Relaxed structures from a DFT study of these cases:
- C on O's site with added H near the interface of amorphous Al2O3 on amorphous InGaZnO4
- C on O's site near the interface of amorphous Al2O3 on amorphous InGaZnO4

They can include metastable forms and reference structures, such as a clean host or a free molecule. Learned potentials proposed many of the starting structures, and made any amorphous part.

A periodic cell (Al52CGa20HIn20O157Zn20, charge +1), relaxed in r2SCAN:
271
Lattice="11 0 0 0 11 0 0 0 25.6374" pbc="T T T"
O 7.537 9.455 0.231
O 0.258 9.903 0.239
Ga 8.298 3.726 0.318
In 2.554 3.926 0.515
Zn 6.944 0.237 0.717
Zn 3.554 0.528 0.706
O 5.659 7.174 0.678
In 9.383 9.064 1.032
Ga 5.675 5.281 1.078
O 8.921 5.321 1.086
In 3.536 7.468 1.135
O 5.833 3.224 1.181
In 10.911 6.117 1.15
O 1.363 7.703 1.161
O 3.822 5.345 1.374
O 9.12 2.658 1.616
O 3.097 2.17 1.705
Zn 0.026 2.897 1.701
O 3.284 9.868 1.722
O 0.407 0.953 1.753
Zn 1.412 9.621 1.842
O 0.932 4.522 2.191
O 5.788 0.293 2.392
O 8.729 10.604 2.413
O 9.625 7.517 2.521
Ga 5.732 2.132 2.585
O 6.342 5.562 2.873
Zn 8.391 5.805 2.939
Ga 10.301 0.298 3.045
O 4.215 7.682 3.154
Ga 2.818 2.031 3.497
Zn 8.831 2.902 3.501
O 0.329 9.711 3.486
In 4.189 9.879 3.592
O 7.119 2.146 3.818
O 1.058 6.705 3.82
O 4.557 2.702 3.932
Zn 4.888 4.723 3.975
Ga 1.313 4.856 4.035
Ga 10.694 7.935 3.969
In 7.304 10.931 4.092
O 1.459 2.97 4.219
O 9.347 4.584 4.231
In 5.991 7.326 4.293
Zn 2.87 7.088 4.435
O 2.905 0.461 4.489
O 10.022 1.439 4.456
O 5.954 9.397 4.522
O 3.144 5.135 4.737
O 7.878 6.895 4.994
Zn 1.461 10.11 5.039
O 2.923 8.875 5.201
O 8.658 10.025 5.432
Ga 5.773 2.51 5.485
O 6.165 4.327 5.485
Zn 0.192 2.816 5.65
O 10.594 8.092 5.767
O 6.567 0.924 5.909
In 8.291 4.986 5.95
O 0.809 4.849 6.014
O 4.975 6.897 6.146
In 9.69 0.514 6.399
Zn 2.942 0.962 6.58
In 8.607 8.222 6.561
O 4.237 2.481 6.672
In 2.714 4.165 6.727
O 0.644 10.701 6.658
Zn 0.223 6.527 6.765
O 9.723 2.658 6.976
In 3.884 8.407 7.011
O 1.584 2.369 7.124
Zn 5.684 5.46 7.294
O 9.327 6.31 7.403
O 4.146 10.541 7.41
O 1.728 7.709 7.614
In 6.393 10.813 7.619
O 7.371 4.387 7.744
O 6.979 8.802 7.776
Ga 0.829 9.347 7.908
O 8.496 0.406 8.116
O 4.143 4.59 8.204
In 8.088 2.54 8.5
O 6.156 1.75 8.601
Ga 4.596 2.747 8.57
In 0.107 3.242 8.598
O 10.158 9.07 8.671
Zn 8.358 5.559 9.031
O 4.074 8.367 9.142
O 6.052 6.195 9.238
O 1.945 10.151 9.156
O 1.55 4.439 9.311
Ga 3.852 10.291 9.322
Zn 2.252 7.217 9.442
O 3.534 1.447 9.604
O 9.305 3.861 9.625
O 10.879 1.447 9.73
In 6.294 8.212 9.692
Zn 1.649 0.951 9.805
O 5.727 10.356 9.806
In 9.496 10.914 9.93
Ga 4.846 5.202 10.216
Ga 10.064 7.877 10.155
O 8.358 7.113 10.255
O 5.043 3.391 10.351
O 0.575 6.934 10.444
Zn 6.272 1.121 10.543
O 8.14 1.415 10.584
O 3.308 6.234 10.748
H 2.485 9.838 11.067
In 1.381 5.036 11.344
O 9.807 9.38 11.28
Ga 3.759 2.342 11.37
In 9.285 2.812 11.62
O 2.333 0.798 11.829
O 5.678 8.495 11.95
C 2.927 10.403 11.892
O 5.543 5.779 12.018
Zn 7.653 6.231 11.961
Ga 4.333 7.176 12.037
O 0.102 3.557 12.124
O 5.194 1.365 12.204
O 3.045 3.775 12.238
O 8.221 4.481 12.354
Zn 4.816 10.331 12.469
O 10.132 1.071 12.755
Ga 0.932 1.174 13.101
O 8.224 7.796 13.122
Ga 9.783 8.927 13.05
Zn 4.32 4.632 13.398
O 3.26 7.606 13.382
O 0.524 8.263 13.351
Ga 2.173 9.292 13.379
O 0.889 5.497 13.472
Ga 6.008 2.002 13.749
Ga 6.628 8.469 13.706
O 7.83 2.141 13.781
Al 0.16 3.959 13.928
O 5.932 3.802 13.992
Al 7.821 4.033 14.007
O 6.168 10.245 13.992
O 1.227 10.747 14.189
O 1.149 2.537 14.257
Al 0.695 6.895 14.46
O 9.431 9.881 14.551
O 9.529 3.854 14.736
In 9.337 0.998 14.777
O 7.477 5.568 14.961
O 3.07 9.274 15.131
O 4.138 5.716 15.158
O 5.751 7.636 15.176
Al 3.628 7.549 15.267
O 5.298 1.434 15.383
O 10.217 7.147 15.402
O 1.981 6.774 15.626
Al 5.833 5.693 15.749
Al 6.159 10.908 15.663
O 3.107 3.426 15.803
Al 1.905 10.412 15.819
Al 9.871 8.882 15.941
Al 1.435 2.515 16.046
O 0.696 4.26 16.04
Al 2.438 5.063 16.036
Al 8.682 6.435 15.963
O 7.807 0.267 16.195
O 2.287 1.012 16.35
O 10.56 1.875 16.355
Al 4.597 2.76 16.432
O 8.263 8.176 16.364
O 0.404 9.602 16.478
Al 9.864 3.575 16.592
O 5.744 4.113 16.721
O 5.531 9.714 16.777
Al 6.571 8.207 16.919
O 8.937 5.119 17.128
O 8.078 2.779 17.154
O 3.931 7.639 17.247
O 6.635 6.386 17.319
Al 7.295 4.298 17.566
Al 7.901 1.132 17.744
O 2.693 10.128 17.7
O 2.514 5.22 17.811
Al 4.176 9.28 17.827
O 4.298 1.956 17.955
O 1.529 2.586 18.065
Al 2.628 1.065 18.178
Al 0.94 9.547 18.189
Al 2.744 6.863 18.343
O 10.302 3.492 18.457
O 6.486 0.523 18.631
Al 1.168 4.307 18.633
O 1.374 7.904 18.601
O 9.329 0.809 18.739
Al 10.89 1.797 18.693
O 6.771 8.49 18.698
O 10.213 9.077 18.736
O 0.875 0.216 18.863
O 0.112 5.719 18.909
Al 7.203 6.758 19.115
Al 9.453 5.005 19.22
O 7.466 4.701 19.285
O 8.935 6.784 19.331
Al 10.679 7.406 19.328
Al 5.127 1.499 19.482
O 4.549 9.32 19.616
Al 9.465 10.325 19.708
Al 6.38 9.951 19.784
O 3.338 0.871 19.897
O 3.479 6.717 19.946
O 1.897 4.237 20.339
O 5.96 6.366 20.33
O 0.444 1.929 20.478
O 5.995 2.781 20.47
O 7.97 10.197 20.535
Al 4.853 7.742 20.746
Al 0.965 0.206 20.76
Al 6.158 4.603 20.776
O 5.561 0.328 20.878
O 2.045 9.746 20.855
O 9.772 4.667 20.953
Al 3.753 10.448 20.956
Al 2.962 5.466 21.069
O 0.088 7.446 21.052
O 10.415 10.427 21.143
Al 1.318 3.008 21.49
O 6.203 8.755 21.456
O 4.388 4.562 21.646
Al 6.591 1.636 21.836
Al 0.058 5.754 21.841
Al 1.653 8.159 21.789
O 3.613 8.24 22.013
O 1.839 6.27 22.168
Al 7.578 9.604 22.152
O 8.255 2.324 22.271
O 7.182 4.842 22.297
Al 8.86 4.176 22.4
O 2.702 2.449 22.511
O 1.012 0.465 22.572
O 0.463 3.982 22.655
O 3.869 10.921 22.773
Al 4.146 3.367 22.934
Al 10.605 10.241 22.911
O 6.972 0.087 23.027
O 9.049 9.065 23.013
O 5.605 2.384 23.148
O 9.766 5.911 23.102
Al 2.483 0.852 23.334
O 0.768 8.851 23.294
O 5.012 6.426 23.619
Al 6.565 5.738 23.708
Al 4.125 7.894 23.651
Al 9.259 7.44 23.765
Al 5.342 10.815 23.769
Al 8.701 1.712 23.89
O 10.001 0.532 24.218
O 9.324 3.518 24.217
O 7.562 7.142 24.211
Al 0.106 3.925 24.345
O 5.341 9.107 24.261
O 4.045 3.462 24.707
O 2.826 8.041 24.812
O 2.157 0.524 24.997
Al 5.711 2.639 25.033
Al 1.036 8.378 25.026
O 6.675 4.582 25.092
O 7.503 1.944 25.207
O 0.99 5.155 25.215
O 10.256 7.645 25.23
Al 6.526 8.194 25.212
O 5.198 0.796 25.261
O 0.617 2.583 25.376
Al 0.446 0.746 25.52

A periodic cell (Al52CGa20HIn20O157Zn20, charge +2, net moment 1 μB), relaxed in r2SCAN:
271
Lattice="11 0 0 0 11 0 0 0 25.6374" pbc="T T T"
O 7.573 9.458 0.232
Ga 8.305 3.718 0.304
O 0.275 9.9 0.25
In 2.582 3.92 0.501
Zn 6.943 0.229 0.652
Zn 3.555 0.501 0.673
O 5.712 7.167 0.661
Ga 5.708 5.284 1.05
In 9.414 9.062 1.035
O 8.998 5.274 1.113
In 10.962 6.117 1.143
In 3.587 7.486 1.068
O 1.398 7.699 1.138
O 5.851 3.205 1.17
O 3.856 5.352 1.348
O 9.084 2.611 1.598
Zn 10.978 2.875 1.621
O 3.346 9.806 1.636
O 3.112 2.161 1.655
O 0.439 0.96 1.753
Zn 1.473 9.625 1.823
O 0.953 4.43 2.163
O 5.829 0.231 2.354
Ga 5.775 2.063 2.534
O 9.643 7.512 2.521
O 8.815 10.572 2.458
O 6.431 5.519 2.843
Zn 8.497 5.76 2.965
Ga 10.381 0.288 3.073
O 4.34 7.675 3.063
Ga 2.834 1.966 3.435
Zn 8.832 2.845 3.48
O 0.404 9.708 3.476
In 4.281 9.853 3.515
O 1.066 6.678 3.673
O 7.146 2.054 3.789
O 4.596 2.651 3.877
Zn 4.997 4.647 3.868
Ga 1.349 4.847 3.935
Ga 10.758 7.952 3.923
In 7.392 10.866 4.075
Zn 2.897 7.069 4.176
In 6.101 7.282 4.207
O 2.931 0.356 4.287
O 9.448 4.468 4.265
O 1.666 2.99 4.381
O 10.123 1.445 4.488
O 3.246 5.155 4.54
O 6.05 9.334 4.47
O 7.982 6.804 4.971
Zn 1.568 10.106 5.02
O 2.935 8.767 5.065
Ga 5.769 2.371 5.412
O 6.28 4.159 5.458
O 8.765 10.052 5.485
Zn 0.07 2.992 5.597
O 10.704 8.124 5.727
O 6.597 0.84 5.877
O 0.881 4.911 5.875
In 8.413 4.918 5.994
O 5.124 6.795 6.056
In 2.776 3.979 6.287
In 9.786 0.556 6.46
In 8.719 8.184 6.503
O 4.178 2.354 6.563
Zn 0.37 6.556 6.696
O 0.856 10.736 6.728
In 3.893 8.24 6.832
Zn 2.734 0.883 6.893
O 9.655 2.713 6.977
Zn 5.72 5.252 7.024
O 1.487 2.51 7.137
O 4.166 10.353 7.132
O 9.501 6.268 7.351
O 1.772 7.688 7.606
In 6.457 10.763 7.571
O 7.109 8.734 7.727
O 4.094 4.564 7.945
O 7.382 4.577 7.863
Ga 0.861 9.309 7.924
O 8.483 0.434 8.117
Ga 4.43 2.538 8.479
In 8.085 2.6 8.521
O 6.13 1.861 8.584
O 10.181 9.07 8.656
In 0.275 3.039 8.771
O 4.246 8.258 8.925
O 3.31 1.076 8.974
Zn 8.71 5.522 9.015
Ga 3.923 10.197 8.996
O 2.045 9.729 9.386
O 10.998 1.106 9.503
O 9.492 3.804 9.633
Zn 2.283 7.568 9.564
In 6.393 8.17 9.576
O 5.713 10.399 9.601
Ga 4.279 5.101 9.71
O 1.75 3.885 9.989
In 9.396 10.934 9.973
Zn 1.703 0.537 10.07
O 5.775 6.135 10.105
O 4.462 3.315 10.249
O 8.394 7.044 10.187
Ga 10.042 7.925 10.155
O 0.533 6.917 10.38
Zn 6.153 1.153 10.503
O 8.083 1.51 10.542
O 3.215 6.262 10.685
Ga 2.901 2.98 11.237
H 3.283 8.897 11.158
O 9.723 9.378 11.308
In 1.185 5.279 11.583
Ga 4.822 6.936 11.611
O 5.898 8.541 11.62
O 2.204 1.357 11.722
In 9.193 2.792 11.767
Zn 7.762 6.238 11.968
O 5.279 1.072 12.196
C 3.273 8.93 12.25
O 0.023 3.579 12.264
O 8.159 4.471 12.413
O 2.931 4.284 12.514
Zn 5.086 10.182 12.462
O 10.102 1.04 12.739
O 3.643 7.783 12.862
Ga 0.886 1.413 13.024
O 5.881 6.318 12.977
Ga 9.631 8.977 13.117
O 8.27 7.722 13.221
O 0.399 8.319 13.447
Ga 1.89 9.436 13.424
Zn 4.399 4.819 13.549
O 0.473 5.652 13.554
Ga 5.957 1.929 13.657
Ga 6.51 8.049 13.74
O 7.804 2.127 13.756
O 5.877 3.722 13.975
Al 0.047 4.029 14.092
Al 7.725 4.037 14.078
O 6.193 9.902 14.078
O 1.311 10.962 14.138
O 1.063 2.612 14.336
Al 0.544 6.987 14.622
O 9.443 9.934 14.639
In 9.316 1.038 14.815
O 9.419 3.8 14.846
O 7.438 5.553 15.098
O 2.941 9.176 15.051
O 5.298 1.352 15.33
O 4.094 5.752 15.31
O 5.649 7.599 15.416
O 1.984 6.774 15.549
Al 3.64 7.572 15.508
Al 6.165 10.811 15.624
O 10.175 7.218 15.666
O 3.095 3.433 15.837
Al 1.93 10.46 15.816
Al 5.797 5.721 15.889
O 0.661 4.314 16.046
Al 1.418 2.551 16.091
Al 2.429 5.069 16.066
Al 8.613 6.472 16.112
Al 9.791 8.968 16.1
O 7.779 0.27 16.214
O 2.293 1.051 16.357
O 10.544 1.886 16.439
Al 4.599 2.709 16.391
O 8.165 8.226 16.418
O 0.415 9.67 16.441
Al 9.78 3.556 16.678
O 5.72 4.09 16.752
O 5.481 9.741 16.843
Al 6.505 8.224 17.007
O 8.045 2.781 17.226
O 8.906 5.12 17.232
O 6.628 6.37 17.436
O 3.856 7.687 17.356
Al 7.249 4.298 17.64
O 2.682 10.149 17.665
Al 7.862 1.119 17.768
O 2.466 5.26 17.833
O 4.31 1.936 17.94
Al 4.157 9.33 17.921
O 1.525 2.612 18.074
Al 2.631 1.099 18.181
Al 0.925 9.579 18.152
Al 2.683 6.876 18.432
O 10.298 3.504 18.499
O 1.333 7.95 18.62
O 10.15 9.092 18.626
O 6.473 0.51 18.679
O 9.308 0.807 18.744
Al 10.871 1.795 18.677
Al 1.135 4.322 18.663
O 6.717 8.49 18.773
O 0.867 0.223 18.853
O 0.092 5.747 18.925
Al 9.432 5.028 19.238
Al 7.182 6.767 19.196
Al 10.649 7.432 19.331
O 7.446 4.708 19.356
O 8.914 6.815 19.372
Al 5.118 1.504 19.491
O 4.523 9.34 19.677
Al 9.445 10.319 19.692
Al 6.364 9.967 19.84
O 3.334 0.883 19.895
O 3.456 6.725 19.995
O 1.883 4.247 20.355
O 5.937 6.372 20.397
O 0.434 1.926 20.467
O 5.979 2.784 20.477
O 7.97 10.191 20.556
Al 0.953 0.207 20.748
Al 6.146 4.601 20.81
Al 4.842 7.753 20.788
O 5.548 0.342 20.912
O 2.043 9.761 20.864
O 9.766 4.685 20.962
Al 3.736 10.47 20.98
Al 2.948 5.462 21.109
O 0.082 7.468 21.05
O 10.422 10.387 21.112
Al 1.303 3 21.489
O 6.192 8.772 21.495
O 4.376 4.557 21.665
Al 6.597 1.641 21.833
Al 0.051 5.764 21.84
Al 1.65 8.169 21.798
O 3.599 8.253 22.03
O 1.819 6.28 22.187
Al 7.587 9.603 22.175
O 8.262 2.321 22.259
O 7.183 4.831 22.317
Al 8.864 4.169 22.403
O 2.692 2.443 22.51
O 0.986 0.475 22.559
O 0.452 3.977 22.649
O 3.853 10.923 22.785
Al 4.143 3.347 22.931
Al 10.599 10.236 22.895
O 6.99 0.093 23.04
O 9.062 9.064 23.015
O 5.607 2.373 23.144
O 9.78 5.908 23.118
Al 2.46 0.849 23.327
O 0.768 8.862 23.294
O 5.026 6.438 23.619
Al 4.145 7.908 23.648
Al 6.579 5.749 23.711
Al 9.281 7.441 23.768
Al 5.344 10.821 23.752
Al 8.698 1.694 23.875
O 9.993 0.512 24.215
O 9.32 3.512 24.215
O 7.582 7.152 24.2
Al 0.104 3.925 24.337
O 5.358 9.118 24.269
O 4.063 3.461 24.699
O 2.833 8.046 24.784
O 2.146 0.511 24.985
Al 5.714 2.625 25.023
Al 1.048 8.384 25.018
O 6.704 4.597 25.102
O 5.199 0.794 25.248
O 7.5 1.937 25.187
O 1.015 5.134 25.215
O 10.276 7.641 25.233
Al 6.558 8.206 25.203
O 0.599 2.564 25.348
Al 0.442 0.732 25.509

A periodic cell (Al52CGa20HIn20O157Zn20, charge +3), relaxed in r2SCAN:
271
Lattice="11 0 0 0 11 0 0 0 25.6374" pbc="T T T"
Ga 8.295 3.704 0.319
O 7.571 9.456 0.278
O 0.277 9.896 0.283
In 2.585 3.922 0.507
Zn 6.925 0.24 0.582
Zn 3.546 0.534 0.654
O 5.683 7.18 0.672
Ga 5.737 5.297 1.054
O 8.983 5.269 1.106
In 3.555 7.421 1.098
In 9.416 9.046 1.072
O 5.93 3.212 1.17
In 10.944 6.109 1.152
O 1.39 7.684 1.16
O 3.884 5.309 1.394
O 9.086 2.595 1.62
Zn 10.991 2.888 1.645
O 3.354 9.816 1.589
O 3.093 2.168 1.654
O 0.452 0.968 1.774
Zn 1.485 9.591 1.844
O 0.938 4.461 2.225
O 5.93 0.273 2.344
Ga 5.903 2.098 2.554
O 9.697 7.492 2.557
O 8.909 10.473 2.608
O 6.446 5.554 2.849
Zn 8.495 5.76 2.963
Ga 10.464 0.275 3.126
O 4.287 7.64 3.119
Ga 2.915 2.038 3.444
In 4.389 9.789 3.365
Zn 8.936 2.853 3.512
O 0.516 9.718 3.561
O 4.671 2.717 3.822
O 1.149 6.74 3.809
O 7.233 2.084 3.89
Zn 4.941 4.728 3.852
Ga 1.385 4.881 3.99
Ga 10.794 7.957 3.975
In 7.421 10.861 4.091
O 3.124 0.366 4.274
O 9.418 4.523 4.265
In 6.105 7.246 4.295
O 1.71 2.97 4.427
Zn 2.945 7.145 4.427
O 6.111 9.297 4.358
O 10.147 1.399 4.549
O 3.228 5.178 4.611
O 7.983 6.879 5.088
Zn 1.66 10.174 5.11
O 3.088 8.9 5.27
Ga 5.891 2.529 5.362
O 6.249 4.315 5.453
Zn 0.099 2.954 5.649
O 6.144 0.724 5.718
O 10.654 8.146 5.778
O 0.849 4.872 5.901
O 8.45 10.184 5.859
Zn 4.122 0.472 5.956
In 8.358 4.941 5.993
O 5.087 6.833 6.125
In 2.762 3.949 6.372
O 4.225 2.349 6.468
In 9.843 0.556 6.581
Zn 0.308 6.519 6.712
In 8.73 8.177 6.705
O 0.771 10.689 6.756
O 9.612 2.703 6.962
In 3.965 8.231 7.065
O 1.394 2.544 7.281
Zn 5.665 5.376 7.296
O 9.455 6.216 7.422
O 4.524 10.307 7.409
In 6.75 10.745 7.506
O 1.84 7.58 7.642
O 7.378 4.396 7.798
O 7.093 8.744 7.936
Ga 0.901 9.195 7.904
O 4.041 4.463 7.958
O 8.629 0.432 8.322
Ga 4.583 2.688 8.336
Zn 1.655 0.928 8.426
O 6.171 1.709 8.447
In 8.117 2.567 8.552
O 10.225 8.862 8.555
In 0.147 3.293 8.803
Zn 8.378 5.591 9.02
O 2.065 10.096 9.093
O 6.001 6.168 9.201
O 4.117 8.344 9.213
Ga 3.944 10.313 9.193
O 3.446 1.442 9.345
O 0.077 1.32 9.538
Zn 2.372 7.26 9.552
O 9.38 3.93 9.68
In 6.277 8.173 9.76
O 1.79 3.869 9.924
Ga 10.098 7.861 10.119
O 5.633 10.401 10.09
O 4.905 3.357 10.232
In 9.578 0.174 10.305
O 8.387 7.096 10.27
Ga 4.978 5.19 10.353
O 0.615 6.85 10.415
Zn 6.055 1.455 10.486
O 8.007 1.63 10.609
Ga 3.116 2.81 10.73
O 3.355 6.166 10.842
H 3.51 10.471 11.197
O 9.835 9.358 11.265
In 1.36 5.136 11.591
In 9.15 2.967 11.713
O 2.162 0.749 11.796
C 2.644 10.605 11.871
O 5.694 5.826 11.984
Zn 7.683 6.307 11.981
O 5.708 8.451 12.074
O 5.2 1.217 12.245
Ga 4.378 7.072 12.18
Zn 5.589 10.371 12.209
O 2.927 3.697 12.321
O 10.931 3.711 12.276
O 8.095 4.547 12.441
O 10.03 1.014 12.512
Ga 0.742 1.195 13.114
Ga 9.768 8.943 13.059
O 8.258 7.797 13.182
O 3.215 7.636 13.391
O 0.496 8.249 13.364
Ga 2.122 9.265 13.376
O 0.913 5.528 13.649
Ga 5.943 1.977 13.719
O 7.792 2.18 13.803
Zn 3.923 4.167 13.835
Ga 6.679 8.41 13.87
O 5.806 3.774 14.014
Al 0.059 4.028 14.077
Al 7.687 4.075 14.077
O 6.381 10.212 14.086
O 1.19 10.765 14.135
O 0.998 2.526 14.269
Al 0.639 6.958 14.577
O 9.439 9.933 14.551
In 9.213 1.011 14.825
O 9.41 3.924 14.823
O 7.367 5.61 15.005
O 3.025 9.323 15.094
O 4.034 5.743 15.216
O 5.651 7.63 15.232
Al 3.581 7.594 15.311
O 5.297 1.425 15.406
O 10.15 7.199 15.477
O 3.097 3.45 15.69
O 1.929 6.861 15.725
Al 6.172 10.916 15.717
Al 5.731 5.724 15.801
Al 1.858 10.452 15.799
O 0.666 4.277 16.015
Al 8.605 6.459 15.997
Al 9.788 8.942 15.996
Al 1.324 2.519 16.061
Al 2.376 5.112 16.058
O 7.809 0.276 16.282
O 2.233 1.053 16.329
O 10.466 1.905 16.341
O 8.147 8.218 16.316
Al 4.571 2.749 16.436
O 0.362 9.646 16.457
Al 9.721 3.572 16.655
O 5.669 4.135 16.748
O 5.484 9.732 16.8
Al 6.488 8.215 16.977
O 7.994 2.818 17.201
O 8.866 5.153 17.171
O 3.898 7.68 17.269
O 6.576 6.395 17.37
Al 7.21 4.355 17.614
O 2.649 10.165 17.673
Al 7.854 1.172 17.814
O 2.48 5.225 17.82
Al 4.127 9.322 17.857
O 4.231 1.982 17.959
O 1.47 2.613 18.044
Al 2.575 1.084 18.178
Al 0.899 9.575 18.171
Al 2.701 6.883 18.349
O 10.247 3.508 18.472
O 6.424 0.547 18.644
O 1.336 7.938 18.598
Al 1.131 4.329 18.658
O 6.738 8.51 18.732
O 10.157 9.098 18.687
O 9.293 0.848 18.781
Al 10.847 1.825 18.751
O 0.837 0.241 18.857
O 0.074 5.742 18.893
Al 9.414 5.038 19.238
Al 7.173 6.787 19.169
O 7.431 4.737 19.326
Al 10.651 7.431 19.329
O 8.907 6.818 19.354
Al 5.072 1.525 19.497
O 4.511 9.347 19.628
Al 9.434 10.335 19.709
Al 6.34 9.976 19.813
O 3.291 0.889 19.899
O 3.445 6.736 19.945
O 1.875 4.25 20.343
O 5.926 6.389 20.368
O 0.43 1.946 20.491
O 5.969 2.8 20.465
O 7.942 10.223 20.539
Al 0.948 0.214 20.759
Al 6.13 4.621 20.8
Al 4.82 7.763 20.755
O 5.521 0.355 20.89
O 2.023 9.755 20.854
O 9.765 4.689 20.958
O 0.074 7.463 21.049
Al 3.72 10.466 20.962
Al 2.942 5.482 21.074
O 10.402 10.42 21.131
Al 1.311 3.021 21.503
O 6.173 8.786 21.46
O 4.366 4.576 21.649
Al 6.586 1.652 21.826
Al 0.045 5.772 21.848
Al 1.639 8.169 21.794
O 3.593 8.251 22.021
O 1.82 6.284 22.173
Al 7.568 9.611 22.155
O 8.258 2.332 22.255
O 7.177 4.852 22.302
Al 8.854 4.185 22.402
O 2.693 2.461 22.522
O 0.988 0.48 22.562
O 0.454 3.996 22.66
O 3.84 10.923 22.771
Al 4.141 3.379 22.934
Al 10.591 10.242 22.905
O 6.964 0.097 23.021
O 9.041 9.072 23.011
O 5.606 2.403 23.135
O 9.767 5.919 23.118
Al 2.459 0.86 23.326
O 0.757 8.862 23.301
O 5.016 6.435 23.623
Al 4.132 7.904 23.649
Al 6.575 5.762 23.705
Al 5.326 10.819 23.736
Al 9.268 7.454 23.774
Al 8.719 1.714 23.866
O 9.996 0.516 24.226
O 9.322 3.518 24.216
O 7.571 7.163 24.216
Al 0.103 3.926 24.348
O 5.351 9.121 24.268
O 4.069 3.475 24.709
O 2.824 8.021 24.798
O 2.136 0.519 24.983
Al 5.726 2.648 25.009
Al 1.043 8.381 25.026
O 6.701 4.601 25.087
O 5.192 0.809 25.229
O 7.51 1.937 25.171
O 1.017 5.13 25.238
O 10.267 7.645 25.244
Al 6.545 8.216 25.219
O 0.591 2.569 25.372
Al 0.44 0.732 25.528
